1. NbS4Te2W2 [P1, triclinic]: OFR2 N(E) within ~0.4 eV of EF 0.423 states/eV per atom
2. Rh2PdAl3 [P4/mmm], Ni substituting for Pd, 1 in 4: DFT-PBEsol N(E) within ~0.4 eV of EF 0.368 states/eV per atom
3. In3SbSe2 [I4/mmm], neutral Sb-on-In antisite (next to 1 Sb and 5 Se), 30-atom cell: DFT-r2SCAN N(E) within ~0.4 eV of EF 0.298 states/eV per atom
4. BaPtZn [P63/mmc, hexagonal], aluminum substituting for zinc (Al(Zn)), with 6.25% aluminum: OFR2 N(E) within ~0.4 eV of EF 0.433 states/eV per atom
5. Cr3Si-type Mo3Si, zinc substituting for molybdenum (Zn(Mo)), substitution level 1/24: DFT-HSE06 N(E) within ~0.4 eV of EF 0.387 states/eV per atom
6. Nb3Au [Pm-3n], V substituting for Nb, 1 in 24: DFT-r2SCAN N(E) within ~0.4 eV of EF 1.084 states/eV per atom, spin polarization ratio near the Fermi energy 5.55 %, total magnetic moment per cell 6.212 μB, largest local spin magnetic moment μ_spin 1.548 μB
7. ordered Sn0.0625Si0.9375 [P3m1, trigonal]: MS-PBEl N(E) within ~0.4 eV of EF 0.054 states/eV per atom
8. GeMn2S4 [Fd-3m, cubic]: DFT-PBEsol N(E) within ~0.4 eV of EF 0.687 states/eV per atom, spin polarization ratio near the Fermi energy -40.80 %, largest local spin magnetic moment μ_spin 1.883 μB; vs lab value: GeMn2S4 (orthorhombic, Pnma): ordered moment 4.7 μB (for Mn, 4.2 K)